crystal  space group  case  theory  remark  V/N [Å3/atom]
CoNiAl2  Imm2  -  MACE-MPA-0 (machine-learned potential)  -  11.8
Zr₂CN  P4/mmm  -  SevenNet-l3i5 (machine-learned potential)  -  12.8
ZrTiO4  P21212  -1% biaxial strain in the (010) plane  PET-OMat-S (machine-learned potential)  -  11.5
NbSiC2  P63mc  -  GGA-PBEsol  -  12.2
InBN₂  P3m1  -  GGA-PBEsol  -  10.4
Ti₂CN  P4/mmm  at 2 GPa  LAK  -  10.0
YLu₂ScO₆  R3  +1% biaxial strain in the (11-20) plane  PET-OMat-S (machine-learned potential)  -  14.4
NaBiH₆  R3̄  +1.5% biaxial strain in the (0001) plane  GGA-PBE  doubtful  14.2